Computed values

Within LDA on r2SCAN+rVV10 geometries, the free-standing (110) film of zinc blende GaN (F-43m) that is 10 cation layers thick (2×2 slab supercell, top and bottom each binding 3 H2O per 57 Å² cell, (hkl) in the 4.5 × 4.5 × 4.5 Å setting) (remark: not checked against measurements) is found to have a 0 K formation energy E_form relative to wurtzite bulk (P63mc) and H2O(g) of -8.7 meV per cation and a parent-phase energy above bulk wurtzite (P63mc) of 11.4 meV per cation.
Within one-shot HSE06 on r2SCAN+rVV10 orbitals and geometries, the free-standing (110) film of zinc blende ZnO (F-43m) that is 10 cation layers thick (2×2 slab supercell, top and bottom each binding 3 H2O per 58 Å² cell, (hkl) in the 4.5 × 4.5 × 4.5 Å setting) (remark: not checked against measurements) is found to have a 0 K formation energy E_form relative to wurtzite bulk (P63mc) and H2O(g) of 36.2 meV per cation and a parent-phase energy above bulk wurtzite (P63mc) of 22.6 meV per cation.
Within r2SCAN on r2SCAN+rVV10 geometries, a free-standing (100) film of 6 cation layers cut from body-centred tetragonal (P42/mnm) AlN (indexed on a 5.3 × 5.3 × 3.1 Å cell, 2×1 cell, with 3 H2O taken up on each face per 33 Å² cell) (remark: not checked against measurements) is found to have a 0 K formation energy E_form relative to wurtzite bulk (P63mc) and H2O(g) of -255.3 meV per cation and a parent-phase energy above bulk wurtzite (P63mc) of 63.7 meV per cation.